TaPd2Cu (space group I4/mmm) by PET-OMat-S (machine-learned potential) (remark: without LO-TO splitting) -> highest zone-center phonon frequency 215 cm⁻¹
Pb4Bi2O (space group I4/mmm), on the lattice of Ca4Bi2O by r2SCAN+rVV10 -> density of states within about 0.2 eV of the Fermi level 0.199 states/eV per atom
BeCd4Se3Te2 (space group Imm2), under an applied pressure of 1 GPa by PBEsol (remark: without LO-TO splitting) -> highest zone-center phonon frequency 442 cm⁻¹
CaMgZn2Cd (space group I-4m2) by r²SCAN -> density of states within about 0.2 eV of the Fermi level 0.485 states/eV per atom
Cu5As (space group Cmmm) by rMS-RPBEl -> density of states within about 0.2 eV of the Fermi level 0.312 states/eV per atom
Hf2ZnGa (space group P4/mmm) by r²SCAN -> resistivity times mean free path, ρλ (in the basal plane) 9.047 10⁻¹⁶ Ω m²
YAgZn (space group P-6m2), on the lattice of YAgAl by optB86b-vdW -> density of states within about 0.4 eV of the Fermi level 0.759 states/eV per atom
CsScTe2 (space group C2/c) by r²SCAN -> density 3.878 g/cm³, mean distance to the nearest neighbour 3.108 Å, lattice constant a 8.620 Å, lattice constant b 13.53 Å, lattice constant c 7.008 Å, β of the conventional cell 114.8 °
AlB3Sb2As2 (space group Cm) by r²SCAN -> energy of mixing from AlB3As4 and AlB3Sb4 in the Cm structure 92.56 meV/atom
Ti2Zr2N (space group P4/mmm) by optPBE-vdW -> volume 16.6 Å³ per atom
InAl2 (space group I4/mmm) by AM05 (remark: doubtful) -> mean Fermi velocity 11.68 10⁵ m/s
SrRhGa (space group P4/nmm) by LDA -> elastic constant C33 60.39 GPa, elastic constant C44 24.81 GPa, Poisson's ratio (Hill average) 0.247, longitudinal speed of sound in a polycrystal 3.782 km/s, transverse speed of sound in a polycrystal 2.193 km/s, elastic Debye temperature 257.8 K
In2AlNAs2 (space group P3m1) by PBEsol -> formation energy -0.16 eV per atom
CdZnIn4O8 (space group R3m) by optPBE-vdW -> volume 13.9 Å³ per atom
B2 PdAl by r2SCAN+rVV10 -> density of states within about 0.2 eV of the Fermi level 0.298 states/eV per atom, mean Fermi velocity 11.02 10⁵ m/s
FrTl2NbSe4 (space group I-42m) by PET-MAD-S 1.6 (machine-learned potential) -> formation energy -0.92 eV per atom
CsLaSeTe (space group R3m) by PBEsol -> mean electron effective mass 0.54 electron masses
AgPS3 (space group Immm) by PBEsol -> mean electron effective mass 0.52 electron masses
LuCoH6 (space group R-3m) by TPSS -> mean electron effective mass 0.65 electron masses
GeSn2S3Se3 (space group R3) by r²SCAN (remark: doubtful: it includes the strain energy of another functional's geometry) -> formation energy -0.35 eV per atom
half-Heusler LiZnAs (space group F-43m) by PET-OMat-S (machine-learned potential) -> formation energy -0.52 eV per atom
RbAg2YCl6 (space group R-3), in the KAg2YCl6 lattice by LDA (VWN) -> calculated smallest direct gap 2.951 eV
LiZrIrSi (space group F-43m) by HSE06 -> volume 14.6 Å³ per atom
CaNi3ZnAl (space group P2/m), -1% uniaxial strain along [100] by PET-OMat-S (machine-learned potential) -> lowest optical phonon at the zone centre (negative if imaginary) 119.2 cm⁻¹